First-principles data

r2SCAN run on Mg3Ta6O11(0001) (P-3m1), terminated by Mg over Mg and 3 O, from the bulk band edges finished: VBM depth below vacuum = 3.84 eV
r2SCAN run on Ba3AgBiO6(11-20) (R-3c), terminated by Ba2O2 over Ba, from the bulk band edges finished: VBM depth below vacuum = 3.57 eV
r2SCAN run on DyCo(CN)6(10-10) (P6_3/mmc), terminated by 2 N over Dy, from the bulk band edges (remark: 4f levels left out) finished: VBM depth below vacuum = 7.74 eV
r²SCAN+rVV10 run on Ba2GeSe4(0 0 1) (P2_1/m), terminated by Ba over Se, from the bulk band edges finished: VBM depth below vacuum = 4.21 eV
r2SCAN run on SrCu2O3(0 0 1) (Cmmm), terminated by a half-occupied layer of Sr over Cu2O3, from the bulk band edges finished: VBM depth below vacuum = 2.01 eV
HSE06 run on perovskite YTiO3(1 0 0) (Pnma), terminated by 2 O over Y, from the bulk band edges finished: VBM depth below vacuum = 3.71 eV
HSE06 run on VIrGe(3 1 1) (F-43m), terminated by Ir over Ge, from the bulk band edges finished: VBM depth below vacuum = 5.09 eV
HSE06 run on Sr(AsF6)F(1 -1 0) (P-1), terminated by F over F and F, from the bulk band edges finished: VBM depth below vacuum = 10.82 eV